DFT results

rev-vdW-DF2 gives (CH3)3CNH2 adsorbed on the Si-terminated (112) surface of tetragonal MoSi2 a nearest surface Si distance from adsorbate N of 2.01 angstrom, an intra-adsorbate C–C bond length of 1.53 angstrom and a C–N bond distance in the adsorbate of 1.52 angstrom. HSE06 predicts that Au in an interstitial position in baddeleyite-type HfO2 (spin-polarized, total moment 1 μB at charge state +2 and 0 μB at charge state +1) (remark: one charge is never the lowest (negative U)) has a total mass-weighted distortion ΔQ (+2/+1) of 13.47 amu^½ Å and a largest single-atom relaxation between charge states +2 and +1 of 0.89 angstrom. PBE0-D3(BJ)/SMD//B3LYP-D4 with no outer waters gives the aqueous conversion of [MoF(OH)4(H2O)]⁻ (distorted octahedral, triplet) to [MoF(OH)4]⁻ (trigonal bipyramidal, triplet) (reaction balanced with liquid water) (remark: not checked against measurements) a standard Gibbs free energy change at 25 °C of -18.4 kJ/mol. ωB97M-V//ωB97X-D3(BJ) predicts that gaseous C7H5O2 (SMILES [O]C(=O)c1ccccc1) (remark: not checked against measurements) has an adiabatic ionization energy (rearranged cation) of 7.31 eV. ωB97M-V/SMD//B3LYP-D4 predicts that the aqueous Ge–O bond-breaking reaction between H2O and GeF3-OSiH3 (a molecular model of the oxide of SiGe) (+3 explicit H2O, pure H2O, associative) (remark: this method missed its lab check) has a G_rel of the 4th TS (Ge–O bond-breaking step, 25 °C, separated reactants as reference) of -4.6 kJ/mol and a relative Gibbs energy of the post-reaction complex (25 °C, separated reactants as zero) of -22.3 kJ/mol. rev-vdW-DF2 predicts that the reaction Ti(CH3)(Cp)* → Ti(CH3)* + (Cp)* on Si-terminated C54-TiSi2(111) (remark: this method missed its lab check) has a forward activation barrier from the adsorbed reactant of 1.47 eV. transition-state theory on HSE06-D3(BJ)//r2SCAN+rVV10 gives the reaction Si-H* + SiH4 → Si-SiH3* + H2 on Si(100)-(2×1):H with one H per dimer atom (supercell area 1.18 nm², p_gas = 10 Pa) (remark: r2SCAN+rVV10 missed its lab check on sticking probabilities; with estimated vibrations) a log10 of the surface reaction rate constant relative to the adsorbed state, k in s⁻¹, T = 250 °C of -11.5. HSE06 predicts that tetragonal Nb5P4Pd4 in I4/m (r2SCAN-relaxed structure) has a ballistic conductance per unit area across the (001) plane of 0.332 ×10¹⁵ S/m², a ballistic conductance per unit area across the (100) plane of 0.302 ×10¹⁵ S/m², a ballistic conductance per unit area across the (110) plane of 0.303 ×10¹⁵ S/m², a ballistic conductance per unit area across the (101) plane of 0.328 ×10¹⁵ S/m² and a ballistic conductance per unit area across the (111) plane of 0.323 ×10¹⁵ S/m². ωB97M-V//ωB97X-D3(BJ) predicts that the gas-phase dissociation GeMe3(NHMe)⁺ → GeMe3 + NHMe⁺ (rearranged) (remark: not checked against measurements) has a dissociation energy at 0 K of 1.74 eV. RPBE//r2SCAN+rVV10 predicts that the reaction Ni(HCOO)* + Cl* + HCOOH(g) → Ni(HCOO)2* + HCl(g) at a top Ni atom (originally bonded to 5 Cl) on NiCl2(10-14) slab (1.44 nm² surface cell) (remark: not checked against measurements) has a ligand-uptake reaction energy of 0.83 eV. ωB97M-V//ωB97X-D3(BJ) gives gaseous GaCl2(NMe3) (name: dichloro(trimethylamine)gallium) a gallium 4s content of the orbital containing the added electron in the relaxed negative ion of 42 %, a chlorine 3p content of the orbital containing the added electron in the relaxed negative ion of 32 %, a gallium 4p content of the orbital containing the added electron in the relaxed negative ion of 16 % and an excess-electron orbital RMS radius (optimised anion) of 2.2 angstrom. optB88-vdW//rev-vdW-DF2 gives SiH2F2 adsorbed on W(110) (remark: the same calculation in rev-vdW-DF2 missed its lab check) a binding energy to the surface (negative if bound) of -2.13 eV and an energy of formation from HF(g), SiH4(g) and H2(g) of -4.72 eV. HSE06 gives a complex of a Ga vacancy and 2 added H near the a-Al2O3/a-InGa3Zn2O8 interface (2.2 angstroms inside the InGa3Zn2O8 (amorphous) from interface 1) (remark: one site in one model) a net spin polarization N↑ − N↓ in charge state 0 of 1 Bohr magnetons and a largest atomic Hirshfeld spin population, on O, charge state 0 of 0.89 Bohr magnetons. optB88-vdW//rev-vdW-DF2 predicts that the rearrangement of a ring-shaped C5 cluster adsorbed on Ir(211) into adsorbed CCCCC (ring-C5: a ring of bare carbon atoms) (remark: the same calculation in rev-vdW-DF2 missed its lab check) has a forward activation barrier from the adsorbed reactant of 0.68 eV. r2SCAN ΔSCF on r2SCAN+rVV10 geometries predicts that a Si atom (bonded to O and 3 C) of intact adsorbed SiMe3(OMe) on bare CoSi2(111) slab whose topmost trilayer is Si–Co–Si (surface coverage 0.91 nm⁻²) (remark: its lab check passed, but had no case like this) has an initial-state term of ΔE_B(Si 2p3/2) relative to the substrate line of 0.36 eV. optB88-vdW//rev-vdW-DF2 predicts that the surface reaction CH2C(CH2)NC(CH3)NC(CH2)CH2* → CH2C(CH)NC(CH3)NC(CH2)CH2* + H* on the Ni-terminated δ-Ni2Si(100) surface (axes b < a < c) (remark: the same calculation in rev-vdW-DF2 missed its lab check) has a forward activation barrier from the adsorbed reactant of 0.92 eV. PBE0-D3(BJ)//ωB97X-D3(BJ) predicts that gas-phase dissociative attachment (e + SiCl2(NH3) → NH3 + SiCl2⁻) (remark: not checked against measurements) has a thermochemical onset at 0 K of -0.36 eV. TASK on r2SCAN geometries predicts that In2O3 (Ia-3) with Tl on 6.25% of the In sites (1.9×10²¹ cm⁻³) (periodic array of neutral dopants, site beside 6 O, at the undoped r2SCAN lattice, site symmetry 2, no spin-orbit coupling) (remark: not checked against measurements; another form is close in energy, and other methods may prefer it) has a ΔE on doping of the lowest split VBM level of 0.000 eV, a weight of the lowest split VBM level in the spectral function of 75 %, a doping-induced shift of the second-lowest sublevel of the split valence band edge of 0.093 eV and a SW of the 2nd-lowest VBM sublevel of 21 %. r2SCAN+rVV10 predicts that a shorted capacitor of tetragonal (P4mm) BaTiO3 (001) between SrO-ended SrRuO3(001) electrodes (17 cation planes thick, ending in TiO2, at -2.2% biaxial strain, cubic perovskite SrRuO3 strained to fit the film, abrupt single-domain model) (remark: not checked against measurements) has a minimum in-plane principal strain applied to the electrode to match the film (positive for tension) of -1.1 % and a maximum in-plane principal strain applied to the electrode to match the film (positive for tension) of -1.1 %. PBEsol (partly with r2SCAN force constants) + T-matrix and Boltzmann transport predicts that Ge on Mg's site in MgO in Fm-3m (neutral, 1e20 defects/cm³) (remark: the same calculation in r2SCAN missed its lab check) has an average inverse relaxation time for phonon-defect scattering at 2 THz of 0.65 ns⁻¹, an average inverse relaxation time for phonon-defect scattering at 3 THz of 5.7 ns⁻¹, an average inverse relaxation time for phonon-defect scattering at 4 THz of 80 ns⁻¹, an average inverse relaxation time for phonon-defect scattering at 6 THz of 95 ns⁻¹, an average inverse relaxation time for phonon-defect scattering at 8 THz of 91 ns⁻¹ and an average inverse relaxation time for phonon-defect scattering at 12 THz of 130 ns⁻¹. ωB97M-V//ωB97X-D3(BJ) predicts that gaseous HfCl3(OH) (name: trichloro(hydroxo)hafnium) has a hafnium 5d content of the orbital containing the added electron in the relaxed negative ion of 58 %, a hafnium 6s content of the orbital containing the added electron in the relaxed negative ion of 26 %, a chlorine 3p content of the orbital containing the added electron in the relaxed negative ion of 7 %, a residual weight of the relaxed anion's extra-electron orbital after projecting out the occupied free-atom shells of 8 % and an excess-electron orbital RMS radius (optimised anion) of 1.8 angstrom. optB88-vdW on rev-vdW-DF2 geometries gives an ordered monolayer of the phosphonic acid C2H7O3P (R-PO(OH)2 → RPO3H* + ½ H2, R = ethyl) on bare Mo(110) surface (remark: not checked against measurements; a small difference, which magnifies errors) a reaction energy ΔE_r per molecule inserted into the monolayer (from 3.58 to 4.09 molecules/nm², negative if downhill) of -3.5 eV and a reaction energy ΔE_r per molecule inserted into the monolayer (from 4.09 to 4.77 molecules/nm², negative if downhill) of -3.8 eV. RPBE predicts that V_O near the interface of orthorhombic HfO2 with its (100) face on amorphous SiO2 (0.7 Å into the orthorhombic HfO2 from interface 1, total charge 0, reaction: among the atoms of the O vacancy + H2, a step that breaks O-Si and forms Hf-O and Hf-H) (remark: one path at one site in one model; a more direct path may be much lower; a doubtful saddle; no saddle lies above both ends; not checked against measurements) has an E_TS − E(site⁰) − E(H2, gas) of 0.16 eV. PBEsol gives neodymium-doped wurtzite AlN (8.33% of cation sites) (unstressed, disorder represented by a single Al44Nd4N48 quasirandom cell) a longitudinal wave velocity along the c axis at constant electric displacement of 9.43 km/s.